Simulation summary

Within HSE06 hybrid DFT, Pca21-phase Hf0.5Zr0.5O2 doped with 6.25% Y and 3.12% Ce (cation-site basis) and containing 1.56% compensating O vacancies (O-site basis) (zero stress, one Zr15Hf14Y2CeO63 special quasirandom structure (SQS)) (remark: not checked against measurements) is found to have a theoretical band gap (counting any defect levels) of 3.76 eV. the first intermediate in the aqueous cleavage of the Ga-O bond of [Ga(OH)3-OSi(OH)3]⁻ (a cluster model of a silicate of Ga) by HF (3 further explicit waters, etchant at 1 mol/L, a path on which the metal first binds the new group; at this point: with the bond whole and a new group other than water on the metal) was studied in B3LYP-D4/C-PCM, where its Ga-O distance (bond to the leaving group) equals 1.837 Å, its Ga-F distance (new bond) equals 1.832 Å and its angle between the new bond and the bond to the leaving group equals 107 degrees. A sodium interstitial defect in anosovite-type tantalum(V) nitride (with the chemical potential of sodium at -0.72 eV with respect to the elemental reference phase) was studied in r²SCAN with HSE06 band edges + a hydrogenic model with r²SCAN's band mass (remark: a lower state may be missing; not checked against measurements), where its formation energy with Fermi level at valence band top (charge 0) equals 0.36 eV. Within rev-vdW-DF2, Co/Si-terminated CoSi2(110) with adsorbed CH3CHCHC(CH3)O (remark: this method missed its lab check) is found to have an adsorption energy (negative if bound) of -2.16 eV and a formation energy (against CH4(g), H2O(g) and H2(g)) of 3.24 eV. Within ωB97M-V//r²SCAN+rVV10, SiHCl3 adsorbed on Si(100)-(2×1), with one Cl on each dimer atom (1.18 nm² cell) (remark: not checked against measurements) is found to have a molecular adsorption energy (negative if bound) of -0.30 eV. Within PBE0-D3(BJ) on r²SCAN+rVV10 geometries, the reaction Si-O + H2O → Si-OH + H-O of one molecule with one Si-O bond in vitreous HfSiO4 (single site picked for low TS energy, d(Si–O) = 1.59 Å, attacked Si coordination 4 O, leaving O coordination 1 Si + 1 Hf, ∠Si–O–Hf = 117°) (remark: barely checked against measurements; a learned potential made the glass; other bonds change too; probably about 0.2 eV too low, to judge by coupled cluster on molecules; the search is unsure in glasses with a metal; the attacked bond doesn't fully break) is found to have a transition-state energy (relative to the free gas and the empty glass) of -0.33 eV. Ge on Sn's site beside a vacancy of S in free-standing monolayer 1T-SnS2 was studied in HSE06 hybrid DFT, where its highest stable charge equals 2 e and its lowest stable charge equals 0.00 e. Within r²SCAN with HSE06 band edges, Pd on Si's site in alpha-quartz SiO2 (space group P3221) (remark: such peaks were too low in GaN) is found to have an emission peak if radiative (electron capture at charge 0) of 3.71 eV.